DFT results

At the DD-PBE0 on HSE06 geometries level, the N_O–Sc_Hf center in HfZrO4 in #7 (polar orthorhombic phase, Hf and Zr in alternate (001) planes, charge +1, spin 1/2, on the O site with 2 Hf and 1 Zr at a mean 2.11 Å, about C1 symmetry, nucleus: Zr with 6 O at 2.04 to 2.24 Å and 1 N at 2.21 Å, 2.21 Å from the atom with the most spin) (remark: the isotropic part lacks core polarization) shows a Zr-91 spin-dipolar hyperfine constant A_dip (A∥ = A_iso + 2A_dip) of 0.16 MHz.